First-principles data

Compound  Space group  Case  Theory  Remark  Result
ordered Ga0.4Al0.6N  No. 160  -2.4% equibiaxial strain in (0001)  DFT-PBEsol  without LO-TO splitting  highest phonon wavenumber at q = 0 (without LO–TO splitting) 852 cm^-1
ordered In0.2Al0.8P0.2As0.8  No. 160  uniaxial strain ∥ [0001]: +0.75%  DFT-r2SCAN  -  ε(0) 10.9
ZrW2S5Se  No. 8  (001)-plane biaxial strain: +2.25%, cell clamped out of plane  rev-vdW-DF2  -  calculated band gap Eg 0.00 eV
Sr6Sb2AsBr3  No. 12  -  PET-OMat-S+D3(BJ) (machine-learned potential)  -  bulk modulus K 25 GPa